Computed values

L12 CoPt3 (-3% biaxial strain in the (001) plane) was studied in r²SCAN, where its ρ_calc equals 18.96 g/cm³, its mean distance to the closest neighbouring atom equals 2.655 Å, its smallest first-neighbour distance of cobalt equals 2.655 Å, its distance from Co to its farthest first-shell neighbor equals 2.744 Å and its ε_zz (z normal to the (001) plane) equals 3.425 %. Within r²SCAN, SiS2 (silicon disulfide) (space group No. 154) is found to have a ρ_calc of 2.354 g/cm³, a mean distance to the closest neighbouring atom of 2.140 Å, a unit-cell edge length a of 5.755 Å, a c of 6.804 Å and an avg. NN distance at the S site (2 neighbors) of 2.142 Å. As measured, SiS2 (Ibam) has a density of 2020 kg/m³ (298 K).